First-principles data

With PBEsol+DMFT, we obtain for Mn2 Ni1 Pt9 [P-3m1] a largest local d moment surviving at long times in the paramagnet of 3.895 Bohr magnetons and a maximum short-time (τ = 0) d-shell moment of 4.010 Bohr magnetons.